Calculated properties

[PBE] C1 W1 [P63mc, hexagonal]: B_0 = 265 GPa [experiment: C1 W1 (C1 W1 type, P-6m2): bulk modulus = 384 GPa]